Q: What does LAK with a full core hole on r2SCAN geometries give for an O atom (neighbours Ga at 1.84 Å (which has 5 O), In at 2.10 Å (5 O), In at 2.15 Å (6 O)) in reduced-density amorphous InGaZnO$_4$ (ρ = 5.53 g cm⁻³) (defect-free quenched configuration #2, spectral broadening 1 eV, measured ZnO peak used as the energy calibration standard) (remark: such values missed their lab check; a learned potential made the glass)?
A: The onset of the O K-edge absorption (where the cross-section reaches 0.25 Mb) is 531.61 eV, the centroid of the O K-edge absorption (over 528 to 548 eV) is 538.58 eV, the peak energy of the O K-edge absorption (1st of 5 peaks) is 532.9 eV, the peak energy of the O K-edge absorption (2nd of 5 peaks) is 534.3 eV, the peak energy of the O K-edge absorption (3rd of 5 peaks) is 539.0 eV and the peak energy of the O K-edge absorption (4th of 5 peaks) is 543.4 eV.

Q: What does LAK with a full core hole on r2SCAN geometries give for an O atom (neighbours In at 2.13 Å (which has 5 O), Ga at 2.16 Å (5 O), In at 2.22 Å (5 O), In at 2.27 Å (5 O)) in amorphous In-Ga-Zn oxide (In:Ga:Zn = 3:1:1) (defect-free, quenched sample 2, 1 eV broadening, energy scale calibrated to ZnO's measured peak) (remark: such values missed their lab check; a learned potential made the glass)?
A: The onset of the O K-edge absorption (where the cross-section reaches 0.25 Mb) is 531.32 eV, the centroid of the O K-edge absorption (over 528 to 548 eV) is 538.12 eV, the peak energy of the O K-edge absorption (1st of 4 peaks) is 533.2 eV, the peak energy of the O K-edge absorption (2nd of 4 peaks) is 536.7 eV, the peak energy of the O K-edge absorption (3rd of 4 peaks) is 539.1 eV and the peak energy of the O K-edge absorption (4th of 4 peaks) is 545.5 eV.

Q: What does LAK with a full core hole on r2SCAN geometries give for an O atom (neighbours In at 2.05 Å (which has 5 O), Ga at 2.07 Å (5 O), In at 2.24 Å (6 O), In at 2.31 Å (5 O)) in amorphous indium gallium zinc oxide with an atomic ratio of In:Ga:Zn = 2:1:1 (defect-free quenched configuration #1, spectral broadening 1 eV, measured ZnO peak used as the energy calibration standard) (remark: such values missed their lab check; a learned potential made the glass)?
A: The onset of the O K-edge absorption (where the cross-section reaches 0.25 Mb) is 531.24 eV, the centroid of the O K-edge absorption (over 528 to 548 eV) is 538.47 eV, the peak energy of the O K-edge absorption (1st of 3 peaks) is 533.8 eV, the peak energy of the O K-edge absorption (2nd of 3 peaks) is 540.6 eV and the peak energy of the O K-edge absorption (3rd of 3 peaks) is 546.5 eV.

Task: estimate the r2SCAN with half a core hole result for an O atom (neighbours Zn at 1.94 Å (which has 4 O), Zn at 2.06 Å (4 O), Zn at 2.16 Å (5 O), Zn at 2.19 Å (5 O), In at 2.36 Å (6 O)) in amorphous In-Zn mixed oxide with a molar In-to-Zn ratio of 1:1 (defect-free quenched configuration #3, spectral broadening 1 eV, measured ZnO peak used as the energy calibration standard) (remark: such values missed their lab check; a learned potential made the glass).
Answer: onset of the O K-edge absorption (where the cross-section reaches 0.25 Mb) 531.65 eV, centroid of the O K-edge absorption (over 528 to 548 eV) 538.57 eV, peak energy of the O K-edge absorption (1st of 3 peaks) 534.0 eV, peak energy of the O K-edge absorption (2nd of 3 peaks) 539.5 eV and peak energy of the O K-edge absorption (3rd of 3 peaks) 544.2 eV